Calculated properties

r2SCAN predicts that Zn on the Al site paired with C on the N site (Zn_Al–C_N) in aluminium nitride (AlN) (net charge 0 e) (remark: the ground state's spin is unsure) has a 3-atom average of the Al net atomic charge (Bader) at 2.4 Å from the defect center of 2.39 e, a 3-atom average of the N net atomic charge (Bader) at 2.5 Å from the defect center of -2.17 e, an Al Bader charge (one atom, 3.3 Å from the defect center) of 2.42 e, a 3-atom average of the N net atomic charge (Bader) at 3.9 Å from the defect center of -2.36 e, a 3-atom average of the Al net atomic charge (Bader) at 3.9 Å from the defect center of 2.41 e and a N Bader charge (one atom, 4.0 Å from the defect center) of -2.40 e.